Calculated properties

monoclinic Na<sub>2</sub>FeInO<sub>4</sub> (#10)
functional: r2SCAN+U
shortest Fe–O distance: 2.07 Å
shortest In–O distance: 2.17 Å
shortest Na–O distance: 2.36 Å

hexagonal Ca<sub>2</sub>Zn<sub>2</sub>I (#194)
functional: r2SCAN+rVV10
minimum Zn–Zn interatomic distance: 2.48 Å
shortest Ca–Zn distance: 3.11 Å
shortest Ca–I distance: 3.41 Å

monoclinic Rb<sub>2</sub>Ag<sub>2</sub>ZrSe<sub>2</sub>S<sub>2</sub> (#5)
functional: r2SCAN+rVV10
shortest Zr–S distance: 2.42 Å
shortest Zr–Se distance: 2.55 Å
shortest Ag–S distance: 2.57 Å
shortest Rb–S distance: 3.47 Å

hexagonal BaRh<sub>3</sub>Ga<sub>2</sub> (#191)
functional: r2SCAN
shortest Rh–Ga distance: 2.52 Å
shortest Ba–Ga distance: 3.36 Å

orthorhombic AgAl<sub>11</sub>O<sub>17</sub> (#63)
functional: r2SCAN
shortest Al–O distance: 1.68 Å
shortest Ag–O distance: 2.73 Å

tetragonal Ca<sub>2</sub>Pd<sub>2</sub>AgAu<sub>5</sub> (#127)
functional: r2SCAN
shortest Ca–Pd distance: 2.72 Å
shortest Pd–Au distance: 2.72 Å
shortest Ag–Au distance: 2.92 Å

monoclinic Cu<sub>7</sub>Mn<sub>11</sub>O<sub>24</sub> (#12)
functional: r2SCAN+U
shortest Mn–O distance: 1.89 Å
shortest Cu–O distance: 1.99 Å

Li4ZrTiO6 (C2)
functional: r2SCAN
shortest Ti–O distance: 1.94 Å
shortest Li–O distance: 2.04 Å
shortest Zr–O distance: 2.08 Å

cubic Rb<sub>2</sub>NaScBr<sub>6</sub> (#225)
functional: r2SCAN+rVV10
shortest Sc–Br distance: 2.63 Å
shortest Na–Br distance: 2.81 Å
shortest Rb–Br distance: 3.85 Å

orthorhombic ordered Cs<sub>0.75</sub>Rb<sub>0.25</sub>Cl (#65)
functional: r2SCAN+rVV10
shortest Rb–Cl distance: 3.34 Å
shortest Cs–Cl distance: 3.42 Å

cubic Fr<sub>2</sub>ReI<sub>6</sub> (#225)
functional: r2SCAN+rVV10
shortest Re–I distance: 2.74 Å
shortest Fr–I distance: 4.06 Å

triclinic La[B(OH)<sub>4</sub>](SO<sub>4</sub>)·H<sub>2</sub>O (#2)
functional: r2SCAN+rVV10
shortest H–O distance: 0.97 Å
shortest B–O distance: 1.46 Å
shortest S–O distance: 1.46 Å
shortest La–O distance: 2.46 Å

monoclinic La<sub>2</sub>NiInO<sub>6</sub> (#14)
functional: r2SCAN+U
shortest Ni–O distance: 1.91 Å
shortest In–O distance: 2.11 Å
shortest La–O distance: 2.37 Å

monoclinic Tb<sub>4</sub>Ni<sub>11</sub>In<sub>20</sub> (#12)
functional: r2SCAN
minimum Ni–Ni interatomic distance: 2.58 Å
shortest Ni–In distance: 2.61 Å
shortest Tb–Ni distance: 3.11 Å
shortest Tb–In distance: 3.14 Å

tetragonal CH<sub>3</sub>EuO<sub>7</sub>S (#78)
functional: r2SCAN+rVV10
shortest H–O distance: 0.97 Å
shortest H–C distance: 1.10 Å
shortest C–O distance: 1.26 Å
shortest S–O distance: 1.46 Å
shortest Eu–O distance: 2.31 Å

triclinic V<sub>2</sub>Se<sub>3</sub> (#2)
functional: r2SCAN
shortest V–Se distance: 2.43 Å

hexagonal MgAg<sub>3</sub>Zn<sub>3</sub> (#176)
functional: r2SCAN
shortest Ag–Zn distance: 2.68 Å
shortest Mg–Ag distance: 2.84 Å

tetragonal TaMn<sub>2</sub>Ga<sub>5</sub> (#139)
functional: r2SCAN
shortest Mn–Ga distance: 2.61 Å
shortest Ta–Ga distance: 2.72 Å

triclinic C<sub>10</sub>H<sub>24</sub>ClGaN<sub>2</sub>O<sub>2</sub> (#2)
functional: r2SCAN+rVV10
shortest H–C distance: 1.09 Å
shortest C–O distance: 1.41 Å
shortest N–C distance: 1.47 Å
shortest Ga–O distance: 1.85 Å
shortest Ga–Cl distance: 2.22 Å

Rb2ZnSb2 (C2/m)
functional: r2SCAN+rVV10
shortest Zn–Sb distance: 2.66 Å
shortest Rb–Sb distance: 3.58 Å
shortest Rb–Zn distance: 3.60 Å

triclinic C<sub>14</sub>H<sub>10</sub>O<sub>4</sub>N<sub>2</sub> (#2)
functional: r2SCAN+rVV10
shortest H–O distance: 1.02 Å
shortest C–H distance: 1.08 Å
shortest C–O distance: 1.24 Å
minimum N–N interatomic distance: 1.26 Å
minimum C–C interatomic distance: 1.38 Å

rhombohedral NiMnTe<sub>6</sub> (#148)
functional: r2SCAN
shortest Ni–Te distance: 2.59 Å
shortest Mn–Te distance: 2.74 Å

monoclinic CsSbBr<sub>4</sub> (#14)
functional: r2SCAN+rVV10
shortest Sb–Br distance: 2.60 Å
shortest Cs–Br distance: 3.59 Å

Rb2LaOsO6 (Fm-3m)
functional: r2SCAN
shortest Os–O distance: 1.88 Å
shortest La–O distance: 2.40 Å
shortest Rb–O distance: 3.04 Å

monoclinic Mg<sub>2</sub>CrI<sub>6</sub> (#12)
functional: r2SCAN+U+rVV10
shortest Cr–I distance: 2.78 Å
shortest Mg–I distance: 2.90 Å

Ba3FeS5 (Pnma)
functional: r2SCAN+rVV10
shortest Fe–S distance: 2.17 Å
shortest Ba–S distance: 3.06 Å

FeMoO4 (#5)
functional: r2SCAN+U
shortest Mo–O distance: 1.73 Å
shortest Fe–O distance: 2.02 Å

tetragonal Ti<sub>5</sub>VSb<sub>2</sub> (#115)
functional: r2SCAN
minimum Ti–Ti interatomic distance: 2.55 Å
shortest Ti–V distance: 2.61 Å
shortest Ti–Sb distance: 2.88 Å

monoclinic Li<sub>3</sub>ReO<sub>4</sub> (#13)
functional: r2SCAN
shortest Re–O distance: 1.89 Å
shortest Li–O distance: 1.97 Å

Al2CrCl8 (Pca21)
functional: r2SCAN+U+rVV10
shortest Al–Cl distance: 2.09 Å
shortest Cr–Cl distance: 2.42 Å

monoclinic Na<sub>4</sub>Ga<sub>2</sub>S<sub>5</sub> (#14)
functional: r2SCAN
shortest Ga–S distance: 2.21 Å
shortest Na–S distance: 2.72 Å

hexagonal ZrH<sub>2</sub>Cl<sub>3</sub> (#194)
functional: r2SCAN+rVV10
minimum H–H interatomic distance: 0.75 Å
shortest Zr–Cl distance: 2.54 Å